Computed values

An O atom (bonded to 1 In and 2 Ga; 3.19 Å from the defect) at interstitial H (charge -1; as H on metal; nearest metals In at 1.8 Å, Ga at 2.1 Å, In at 2.3 Å, Ga at 3.3 Å and In at 3.4 Å) in amorphous In-Ga mixed oxide with a molar In-to-Ga ratio of 1:1 was studied in r²SCAN (remark: not checked against measurements; a learned potential made the glass; usually not the lowest form at this charge; without the cell's charged background, about 0.2 eV higher per unit of positive charge; with the core hole its sign may differ), where its O 1s binding energy shift in the initial-state approximation, relative to the O mean in the pristine film equals -0.44 eV and its initial-state O 1s core-level shift (CLS) from the same atom's binding energy in the pristine structure equals -0.02 eV.
Within HSE06 ΔSCF, an O atom (bonded to 4 Al at 1.81 to 2.03 Å; 1.6 Å into the amorphous Al2O3 from the interface) in a stack of amorphous ZrO$_2$ film on amorphous Al$_2$O$_3$ (remark: atoms' shifts narrowly missed their lab check; one small model of the interface; includes this model's interface dipole) is found to have an oxygen 1s binding energy minus its average over the interior of the amorphous ZrO$_2$ layer of 0.98 eV.
wurtzite AlN containing 8.33 at.% lutetium relative to total cations ((0001) film with ε$_{xx}$ = ε$_{yy}$ = +1% in the film plane, one Al$_{44}$Lu$_4$N$_{48}$ SQS supercell, all dipoles reversed together via the layered hexagonal structure) was studied in r²SCAN (remark: the same calculation in r2SCAN+rVV10 missed its lab check; real films switch at far lower fields), where its forward intrinsic coercive field (maximum-slope estimate from the switching path) equals 31.8 MV/cm and its backward intrinsic coercive field (maximum-slope estimate from the switching path) equals 31.7 MV/cm.
As on Si's site next to interstitial H in α-quartz SiO2 in P3221 (charge +1, spin 1/2, about C1 symmetry, nucleus: O with 1 Si at 1.66 Å and 1 As at 1.73 Å, 1.73 Å from the atom with the most spin) was studied in DD-PBE0 on HSE06 geometries (remark: this charge is never the stable one), where its isotropic ¹⁷O hyperfine constant A$_{iso}$ equals -62.6 MHz, its ¹⁷O axial hyperfine parameter b with A∥ = a + 2b equals -38.6 MHz, its ¹⁷O NQCC equals -7.69 MHz and its ∫(ρ↑ − ρ↓) dV over the atom's Voronoi cell equals 0.205 electrons.
Within r²SCAN, an O atom (bonded to 2 In and 1 Zn; 3.37 Å from the defect) at an O vacancy (charge 0; the missing O was bonded to 3 In; nearest metals In at 1.8 Å, In at 1.9 Å, In at 2.5 Å, In at 3.2 Å and Zn at 3.5 Å) in amorphous In-Ga-Zn oxide (In:Ga:Zn = 2:1:2) (remark: not checked against measurements; a learned potential made the glass; with the core hole its sign may differ) is found to have an O 1s binding energy shift in the initial-state approximation, relative to the O mean in the pristine film of -0.53 eV and an initial-state O 1s core-level shift (CLS) from the same atom's binding energy in the pristine structure of 0.06 eV.
tricarbonyl(2,3-dimethylbutadiene)ruthenium adsorbed on hydroxylated anatase TiO2(001), with 4.7 terminal OH per nm² (coverage 0.78 per nm², intact) was studied in r²SCAN+rVV10 (remark: the real surface's reconstruction is left out), where its total Bader charge summed over the adsorbate atoms, net of nuclear charge equals 0.01 e and its change in vacuum level on adsorption equals -0.10 eV.
Within r²SCAN+rVV10, an unsupported (110) slab of rutile GeO$_2$ (space group P42/mnm) containing 4 cation layers (double-sided adsorption, 1 H$_2$O per side per (2×1) cell of 36 Å²) (remark: not checked against measurements; sensitive to the arrangement of H; the k-mesh can miss a band edge) is found to have a mean IE of the two faces of 7.27 eV, a mean electron affinity of the two faces of 4.75 eV and a calculated bandgap (counting any surface states) of 2.52 eV.
gaseous W(NH2)2 (name: diamidotungsten) was studied in binary-encounter-Bethe (BEB) theory on Hartree-Fock orbitals with an ωB97M-V threshold (remark: not checked against measurements; Hartree-Fock's electronic state may differ from DFT's; a ground state's spin is unsure), where its total electron ionization (EI) cross-section maximum equals 11.1 Å² and its incident electron energy at maximum ionization cross section equals 70 eV.
Within r²SCAN, an O atom (bonded to 1 In, 2 Ga and 1 Zn; 2.88 Å from the defect) at an O vacancy holding one H (charge +1; as H on metal; the missing O was bonded to 1 In, 1 Ga and 2 Zn; nearest metals Zn at 1.7 Å, Zn at 1.8 Å, Ga at 2.1 Å, In at 3.0 Å and Zn at 3.2 Å) in amorphous InGaZnO4 (cooled at 3 K/ps) (remark: not checked against measurements; a learned potential made the glass; includes a lasting rearrangement of the glass; without the cell's charged background, about 0.2 eV higher per unit of positive charge; with the core hole its sign may differ) is found to have an O 1s binding energy shift in the initial-state approximation, relative to the O mean in the pristine film of 0.52 eV and an initial-state O 1s core-level shift (CLS) from the same atom's binding energy in the pristine structure of 0.05 eV.
the gas-phase dissociative electron attachment e⁻ + BH3(CO) → BH2(CO)⁻ + H was studied in PBE0-D3(BJ)//ωB97X-D3(BJ) (remark: not checked against measurements), where its thermochemical threshold at 0 K equals 2.08 eV.
Within PBE0-D3(BJ)//ωB97X-D3(BJ), the gas-phase dissociative ionization e⁻ + GaCl(PH3) → Ga(PH3)⁺ + Cl + 2 e⁻ (remark: not checked against measurements) is found to have a thermochemical threshold at 0 K of 10.00 eV.
Within HSE, a substitutional Ge impurity at the Se site in 2H-tungsten diselenide is found to have a zero-phonon line for electron capture in charge state 0 of 1.03 eV, a lattice reorganization energy λ (e⁻ capture, initial q = 0) of 0.33 eV, a ⟨ħω⟩ (e⁻ capture, initial q = 0) of 22 meV, a lower limit of the Huang-Rhys parameter for electron capture at q = 0 of 14.7, a configuration-coordinate crossing-point barrier for electron capture by the 0 charge state of 0.38 eV and an emission maximum assuming radiative electron capture by a center of charge 0 of 0.70 eV.
Within PBEsol on HSE06 geometries, the complex formed by a vacant Ga site and a substitutional Si impurity at the Ga site in gallium nitride (charge 0, spin 1, about C1 symmetry, nucleus: Ga with 4 N at 1.93 to 1.95 Å, 3.89 Å from the atom with the most spin, mean of 2 alike) (remark: the ground state is unsure; the isotropic part lacks core polarization) is found to have a ⁶⁹Ga isotropic hyperfine coupling of -41.1 MHz and a Ga-69 dipolar hyperfine constant A$_{dip}$ (A∥ = A$_{iso}$ + 2A_dip) of 0.73 MHz.
a water interstitial (H2O or 2 OH) in amorphous In-Ga-Zn oxide of atomic ratio In:Ga:Zn = 2:1:1 (mean over sites beside voids, Fermi level at the conduction band minimum, against water vapour) was studied in r²SCAN (remark: a learned potential made the glass; not checked against measurements, and a related check on crystals missed; without dispersion), where its formation energy (charge 0, as two hydroxyls) equals -1.20 eV and its formation energy (charge 0, as a whole molecule) equals -0.68 eV.
the gas-phase dissociative ionization e⁻ + MoO2(OMe) → MoO2 + OCH3⁺ (rearranged) + 2 e⁻ was studied in ωB97M-V//ωB97X-D3(BJ) (remark: not checked against measurements), where its thermochemical threshold at 0 K equals 11.54 eV.
substitutional Cl at the O site in a-InGaZnO with In:Ga:Zn = 1:2:1 (O site originally coordinated by three Zn (1.93, 1.94, 2.01 Å) and one Ga (2.02 Å), E$_F$ at the CBM, referenced to ½Cl$_2$ and ½O$_2$) was studied in HSE (remark: a learned potential made the glass; not checked against measurements; one site in one model), where its E$_{form}$, charge state +1 equals 0.84 eV and its E$_{form}$, charge state -1 equals 3.15 eV.
an isolated slab with 6 metal-atom layers built from bulk P21/c ZrO$_2$ in the (100) orientation (1 added O (peroxo) per side per 28 Å² cell) was studied in r²SCAN+rVV10 (remark: not checked against measurements; the k-mesh can miss a band edge), where its mean IE of the two faces equals 7.30 eV, its mean electron affinity of the two faces equals 3.67 eV and its calculated bandgap (counting any surface states) equals 3.63 eV.
Within r²SCAN, In$_{i}$ diffusion in A-lanthanum oxide (path: the lowest for long-range travel within one plane, charge +1) (remark: not checked against measurements) is found to have a migration barrier E$_m$ of 0.79 eV.
A freestanding 1.02 nm (001) film of titanium aluminide in P4/mmm, #123 (indices of the four-atom cell, 5 atomic layers, both faces Al-terminated, 300 K, current along [100]) was studied in PBEsol on rescaled r²SCAN geometries (remark: not checked against measurements), where its width-normalized ballistic conductance at ΔE$_F$ = -0.2 eV equals 11.3 G₀/nm, its width-normalized ballistic conductance at ΔE$_F$ = -0.1 eV equals 12.2 G₀/nm, its width-normalized ballistic conductance at ΔE$_F$ = +0.1 eV equals 6.26 G₀/nm and its width-normalized ballistic conductance at ΔE$_F$ = +0.2 eV equals 4.12 G₀/nm.
Within r²SCAN, a substitutional W impurity at the Al site in zirconium trialuminide in I4/mmm, #139 (Wyckoff position 4c (Al), D0_23 phase) is found to have an Ω$_{rel}$ (supercell size: 200 sites) of 4.4 Å³, a separation between the defect atom and its nearest Al neighbour of 2.77 Å and a Bader net charge of the tungsten atom forming the defect of -2.00 e.
The reaction [C5H14NSi]* + HfCl4 → Cl* + [C5H14NSi]HfCl3* at a full inhibitor layer of (dimethylamino)trimethylsilane (bound by SiMe3(NMe2) → SiC5H14N* + ½ H2; 1.8 per nm²) on bare Pt(111) (1.67 nm² cell) was studied in rev-vdW-DF2//r²SCAN+rVV10 (remark: not checked against measurements), where its ΔE, separated reactants → adsorbed products equals -0.62 eV.
Within rev-vdW-DF2//r²SCAN+rVV10, the reaction Si2H6(g) → Si2H5* + H* (dissociative adsorption; Si2H5 goes to the Ga atom and H to the Si atom) at the two atoms of one dimer (bare Si and bare Ga) on clean Si(001)-(2×1) (surface supercell of 2.36 nm²) (remark: r2SCAN+rVV10 missed its lab check on barriers; one fragment hasn't reached its own site; other bonds change too) is found to have an activation energy of the reverse reaction of 0.61 eV.
Within RPBE-D3//r²SCAN+rVV10, InMe3 adsorbed on bare rutile SnO2(110) (coverage 0.78 per nm², reacted: split into InC2H6 (on O) and CH3 (on O), 1 In-C bond opened) (remark: not checked against measurements; electrons probably enter the slab's conduction band, so it's sensitive to the cell and method; depends on the slab's thickness) is found to have a reaction energy for chemisorption from the gas, with reaction at the surface (negative = exothermic) of -3.10 eV.
The reaction Hf(OtBu)4 → C16H35HfO4* + H* (by C-H scission; Hf(OtBu)4 = tetrakis(tert-butoxo)hafnium) at a full inhibitor layer of (dimethylamino)trimethylsilane (bound by SiMe3(NMe2) → SiC5H14N* + ½ H2; 2.0 per nm²) on clean W(110) (supercell area of 1.48 nm²) was studied in rev-vdW-DF2//r²SCAN+rVV10 (remark: not checked against measurements), where its ΔE‡ relative to the separated reactants equals 1.27 eV, its ΔE‡ (from the adsorbed state) equals 1.90 eV, its transition-state energy difference between the inhibited and uninhibited surfaces (inhibited − uninhibited, each at its best site) equals 3.49 eV and its ΔE, separated reactants → adsorbed products equals 0.12 eV.